First-principles data

* D019 Ni3Al, (0001)-oriented surface, 8.1 Å film: DFT-LDA N(E) within ~0.2 eV of EF 1.229 states/eV per atom, spin polarization P close to the Fermi level -37.96 %, largest local spin magnetic moment μ_spin 0.230 Bohr magnetons
* Ti6C5 (C2/m), (110)-oriented surface, 4.4 Å film: r2SCAN meta-GGA N(E) within ~0.2 eV of EF 0.748 states/eV per atom
* La2AsBi (R-3m): r²SCAN+SOC (remark: doubtful: it includes the strain energy of another functional's geometry) formation enthalpy -1.55 eV per atom
* Cs3RbK2Bi2 (P3m1), barium substitutional on rubidium (Ba_Rb), 1 in 4: rMS-RPBEl (remark: doubtful: it includes the strain energy of another functional's geometry) ΔE_sub -0.19 eV
* BaPt4Si4 (I4/m), lanthanum substitutional on barium (La_Ba), 1 in 4: DFT (PBEsol) N(E) within ~0.4 eV of EF 0.320 states/eV per atom
* Sc4FeRh3 (I4/mmm), (100)-oriented surface, 11.2 Å film: r2SCAN meta-GGA (remark: doubtful: the cell isn't fully relaxed) calculated bandgap energy 0.00 eV
* Ag2GeSiS4 (Pmn2_1): DFT (PBEsol) formation enthalpy -0.36 eV per atom
* PtAu5Ag4 (P4/mmm): EAM (force field) G_Hill 34.21 GPa, Young's modulus E in the Hill approximation 94.98 GPa, C11 213.1 GPa, C12 101.9 GPa, C13 125.7 GPa, C33 153.2 GPa